DFT results

## near-interface N_O in a-SiO2/a-InGaZnO4 (model 2), within non-crystalline InGaZnO4, 6.4 Å from interface no. 1
TASK results
remark: one site in one model; a metastable level in HSE06; includes a wider rearrangement of the stack; an unsure charge correction; the same calculation in HSE06 missed its lab check
thermodynamic transition level ε(+4/+3) relative to the valence band maximum of amorphous InGaZnO4: 1.17 eV

## near-interface oxygen vacancy in a-Al2O3/a-InGaZnO4, within non-crystalline InGaZnO4, 6.6 Å from interface no. 2
DFT-HSE06 results
remark: one site in one model; a metastable level; the glass itself may hold the carrier; includes a wider rearrangement of the stack; this method missed its lab check
thermodynamic transition level ε(+1/0) relative to the valence band maximum of amorphous InGaZnO4: 2.25 eV